First-principles data

Formula & Space group & Functional & Remark & Result \\
\hline
La6SbBi2As3 & C2 & PET-OMAD-S (machine-learned potential) & - & isotropic shear modulus μ (Hill approximation) 14.12 GPa; Young's modulus E in the Hill approximation 38.87 GPa; highest Γ-point phonon frequency of the simulation cell 135.4 cm⁻¹; La$_{6}$SbBi$_{5}$–La$_{6}$SbAs$_{5}$ mixing energy (C2/m endmembers as reference) 10.93 meV/atom; Poisson's ratio (Voigt–Reuss–Hill average) 0.377; isotropic aggregate V$_{P}$ 3.217 km s⁻¹ \\
Co$_{3}$CuNi$_{4}$ & No. 10 & SevenNet-l3i5 (machine-learned potential) & - & isotropic shear modulus μ (Hill approximation) 88.91 GPa; Young's modulus E in the Hill approximation 233.7 GPa; highest Γ-point phonon frequency of the simulation cell 290.6 cm⁻¹; Co$_{3}$Ni$_{5}$–Co$_{3}$Cu$_{5}$ mixing energy (P2/m endmembers as reference) 3.109 meV/atom; Poisson's ratio (Voigt–Reuss–Hill average) 0.314; isotropic aggregate V$_{P}$ 6.025 km s⁻¹ \\
Pd3Au3Ag & P63/m & EAM (force field) & - & isotropic shear modulus μ (Hill approximation) 37.33 GPa; Young's modulus E in the Hill approximation 104.3 GPa; elastic stiffness c11 227.5 GPa; elastic stiffness c12 152.6 GPa; elastic stiffness c13 125.7 GPa; elastic stiffness c33 249.7 GPa \\
FrAgSnCl2F4 & C2 & PET-MAD-S 1.6+D3(BJ) (machine-learned potential) & - & isotropic shear modulus μ (Hill approximation) 4.79 GPa; Young's modulus E in the Hill approximation 13.44 GPa; highest Γ-point phonon frequency of the simulation cell 529.8 cm⁻¹; FrAgSnF$_{6}$–FrAgSnCl$_{6}$ mixing energy (P312 endmembers as reference) -17.29 meV/atom; Poisson's ratio (Voigt–Reuss–Hill average) 0.404; isotropic aggregate V$_{P}$ 2.587 km s⁻¹ \\
ordered Hg$_{0.75}$Zn$_{0.25}$Se & No. 121 & PET-OMat-S (machine-learned potential) & - & isotropic shear modulus μ (Hill approximation) 16.82 GPa; Young's modulus E in the Hill approximation 44.84 GPa; elastic stiffness c11 57.62 GPa; elastic stiffness c12 38.46 GPa; elastic stiffness c13 38.22 GPa; elastic stiffness c33 57.03 GPa \\
HfTi2C2N & P3m1 & PET-OMat-S (machine-learned potential) & - & isotropic shear modulus μ (Hill approximation) 169.3 GPa; Young's modulus E in the Hill approximation 413.4 GPa; elastic stiffness c11 471.2 GPa; elastic stiffness c12 138.7 GPa; elastic stiffness c13 135.0 GPa; elastic stiffness c33 462.2 GPa \\
SrAg2S2 & I4/mmm & PBEsol & doubtful: it relaxed to a cell whose proportions differ from the given one's by over 8% & isotropic shear modulus μ (Hill approximation) 18.90 GPa; Young's modulus E in the Hill approximation 51.96 GPa; Poisson's ratio (Voigt–Reuss–Hill average) 0.375 \\
Cd3Zn2Se2Te3 & R3m & Stillinger-Weber (force field) & - & isotropic shear modulus μ (Hill approximation) 23.90 GPa; Young's modulus E in the Hill approximation 61.93 GPa; elastic stiffness c11 83.49 GPa; elastic stiffness c12 34.06 GPa; elastic stiffness c13 32.57 GPa; elastic stiffness c33 89.85 GPa \\